Simulation summary

Formula & Space group & System & Method & Result \\
\hline
TiNb & Fd-3m & spin polarisation off & DFT-PBE & calculated band gap Eg 0.00 eV \\
CsCdClF2 & P4/mmm & - & DFT-r2SCAN & net magnetic moment μ 0.00 μ_B/atom \\